First-principles data

- L10 NiPt (P4/mmm), (110) surface, 11.5 Å film: DFT (LDA) N(E) within ~0.2 eV of E_F 1.724 states/eV per atom, spin polarisation near the Fermi level -52.21 %, maximum local spin moment 0.759 μ_B